| crystal | symmetry | method | net magnetization [μ_B/atom] |
|---|---|---|---|
| KRhO2 | No. 166 | DFT (r2SCAN) | 0.0 |